First-principles data

With LDA on PBEsol geometries, we obtain for anti-site disordering in Hf2 Si1 (I4/mcm, No. 140) (LRO parameter 0.74, ordered = 1, random = 0) a density of states at the Fermi level of 0.63 states/(eV atom) and an energy above the perfect crystal of 0.278 eV/atom.

Calculations on AlAs (space group F-43m) doped with Zn to 1.4×10²¹ cm⁻³ (6.25% substitution of Al) (neutral dopants arranged periodically, fixed undoped r2SCAN cell, without spin-orbit interaction) with TASK on r2SCAN geometries (remark: not checked against measurements) yield a Fermi level below the valence band edge (undoped host with as many holes in rigid bands) of 0.232 eV and a density of states at the Fermi level (undoped host with as many holes in rigid bands) of 8.8e+21 per eV per cm³.

Calculations on Re_4 on α-cristobalite SiO₂(101) with 4.9 F/nm² with r2SCAN+rVV10 (remark: this method missed its lab check; reactions weren't searched for, so a lower one may exist) yield an energy of a form that breaks surface bonds, relative to the lowest intact form of -4.55 eV.

With harmonic transition-state theory on r2SCAN+rVV10//rev-vdW-DF2, we obtain for the reaction Mo(PhMe)2* → Mo(PhMe)* + PhMe* on Mo(110) precovered with 9.1 H per nm² (supercell area of 1.75 nm²) (remark: the same calculation in rev-vdW-DF2 missed its lab check on clean surfaces' barriers; the path may rise further; any barrier to entering the layer is left out; only an estimate, as no saddle converged; may be too fast, as any rise to the separated fragments isn't counted) a log10 of the reaction probability per collision from the gas (300 °C, if the layer doesn't block it) of 0.0.

Calculations on SiH₃N(CH₃)₂ at Ni-terminated Ni₂Si(100) (δ phase, b < a < c axis convention) precovered by 3.8 N(CH₃)₂ per nm² (supercell area of 1.05 nm²) with optB88-vdW//rev-vdW-DF2 (remark: the same calculation in rev-vdW-DF2 missed its lab check on clean surfaces; the surface itself rearranges; the layer rearranges into a higher form than its reference, and a lower one may exist; an adsorbed state may be short-lived; it may split as it lands) yield a change in adsorption energy from the clean surface (positive if weaker) of 0.73 eV.

With DFT-HSE06, we obtain for Nb atom occupying the N lattice site of a freestanding h-BN single layer (remark: the same atoms are lower as another defect; such sites, shapes and spins missed their lab check) a net spin moment (charge +2) of 2 μB, a distance from the Nb atom to its nearest neighbour, B (charge +2) of 2.11 Å, a Bader charge of the Nb atom (charge +2) of 1.08 e, a net spin moment (charge +1) of 1 μB, a distance from the Nb atom to its nearest neighbour, B (charge +1) of 2.07 Å and a Bader charge of the Nb atom (charge +1) of 0.85 e.

With LAK on r2SCAN geometries, we obtain for β-Ga2O3 (C2/m) with Ta on 8.33% of the Ga sites (3.2×10²¹ cm⁻³) (periodic array of neutral dopants, site beside 6 O, at the undoped r2SCAN lattice, site symmetry m, no spin-orbit coupling) (remark: not checked against measurements; dopant states pin the Fermi level, so the carrier count is an estimate) a mean energy of the minority-spin Ta d level in the conduction band (above the valence band edge) of 6.17 eV, a bottom of the minority-spin Ta d level in the conduction band (above the valence band edge) of 5.79 eV, a top of the minority-spin Ta d level in the conduction band (above the valence band edge) of 6.67 eV, a filling of the minority-spin Ta d level in the conduction band of 0.0 % and a share on Ta of the minority-spin Ta d level in the conduction band of 64 %.

Calculations on the IrH(CO)₃···CH₃CH₂I precursor complex on the gas-phase oxidative-addition pathway to IrH(C₂H₅)I(CO)₃ (singlet state) with ωB97X-D3(BJ) yield an entropy at 298 K and 1 bar relative to the separated reactants of -162.5 J/(mol K) and a total Hirshfeld charge on the first reactant's atoms of -0.21 e.

Calculations on an O atom (bonded to 1 In and 2 Ga; 3.71 Å from the defect) at an O vacancy holding one H (charge +1; as H on metal; the missing O was bonded to 2 In and 1 Ga; nearest metals In at 2.1 Å, In at 2.3 Å, Ga at 2.7 Å, Zn at 3.0 Å and Ga at 3.2 Å) in amorphous oxide with a metal composition of In:Ga:Zn = 2:1:3 with DFT-r2SCAN (remark: not checked against measurements; a learned potential made the glass; includes a lasting rearrangement of the glass; without the cell's charged background, about 0.2 eV higher per unit of positive charge; with the core hole its sign may differ) yield an initial-state O 1s binding-energy shift (relative to its element's mean in the defect-free film) of 0.05 eV and an initial-state O 1s binding-energy shift (relative to the same atom without the defect) of -0.01 eV.

With HSE06 on r2SCAN geometries, we obtain for a Zn atom (bonded to 4 O; 3.48 Å from the defect) at an O vacancy (charge +2; the missing O was bonded to 1 In, 1 Ga and 2 Zn; nearest metals Ga at 2.2 Å, Zn at 2.2 Å, Zn at 2.3 Å, In at 2.5 Å and Zn at 2.9 Å) in amorphous In-Ga-Zn oxide (In:Ga:Zn = 1:3:6) (remark: such values missed their lab check; a learned potential made the glass) a quadrupole coupling C_Q of ⁶⁷Zn of 24.6 MHz.

With ωB97M-V/SMD//B3LYP-D4, we obtain for Ge–O bond cleavage in Ge(OH)₃-OGe(OH)₃ (a cluster model of GeO₂) by HF in aqueous solution (with 2 extra explicit water molecules and 1 M etchant, via an associative route) (remark: this method missed its lab check) an electronic energy of the reactant complex relative to the separated reactants of -53.9 kJ/mol, an electronic energy of the first transition state relative to the separated reactants (Ge-F forms and H transfer) of -31.8 kJ/mol, an electronic energy of the first intermediate relative to the separated reactants (adduct) of -54.1 kJ/mol, an electronic energy of the second transition state relative to the separated reactants (H transfer) of -48.7 kJ/mol, an electronic energy of the second intermediate relative to the separated reactants (adduct) of -60.1 kJ/mol and an electronic energy of the product complex relative to the separated reactants of -57.5 kJ/mol.

Calculations on Al(CH₃)BrCl adsorbed on the ZrAl₃(110) surface, D0₂₃ structure, Al-terminated with detailed balance with unit sticking on rev-vdW-DF2 (remark: this method missed its lab check on binding energies) yield a log10 of the desorption rate constant in s⁻¹ (200 °C) of -3.1, a log10 of the desorption rate constant in s⁻¹ (300 °C) of 0.4 and a log10 of the desorption rate constant in s⁻¹ (400 °C) of 2.8.

Calculations on Y_Ge in rutile GeO₂ (charge 0, spin 1/2, about Cs symmetry, nucleus: Ge with 6 O at 1.88 to 1.91 Å, 4.28 Å from the atom with the most spin, mean of 2 alike) with PBEsol on HSE06 geometries (remark: the isotropic part lacks core polarization) yield an isotropic ⁷³Ge hyperfine coupling a of 1.46 MHz and an axial ⁷³Ge hyperfine coupling b (A∥ = a + 2b) of -0.03 MHz.

With HSE06 on r2SCAN geometries, we obtain for an In atom (bonded to 6 O; 2.37 Å from the defect) at an O vacancy (charge +2; the missing O was bonded to 2 In and 1 Zn; nearest metals In at 1.7 Å, In at 2.4 Å, Zn at 2.8 Å, Ga at 3.1 Å and Zn at 3.5 Å) in amorphous oxide with a metal composition of In:Ga:Zn = 2:1:2 (remark: such values missed their lab check, which had only other elements; a learned potential made the glass) a quadrupole coupling C_Q of ¹¹⁵In of -231 MHz.

With r2SCAN on HSE06 geometries, we obtain for a nearest-neighbor Ta_Hf–N_O pair in m-HfO₂ (charge -1, spin 1/2, on the O site with 4 Hf at a mean 2.20 Å, about C1 symmetry, nucleus: N with 3 Hf at 2.11 to 2.16 Å and 1 Ta at 2.12 Å, part of the defect, 2.12 Å from the atom with the most spin) a quadrupole coupling eQVzz/h of ¹⁴N of -0.74 MHz and a net spin on the atom (in its Voronoi cell) of 0.026 electrons.

With DFT-r2SCAN, we obtain for Ge at the Σ3 (112)[1-10] symmetric tilt grain boundary in fcc Rh (substituting on the most compressed Rh site, one solute atom per 0.71 nm²) (remark: this method missed its lab check) a segregation energy from a substitutional site in bulk Rh (negative if bound) of 0.07 eV.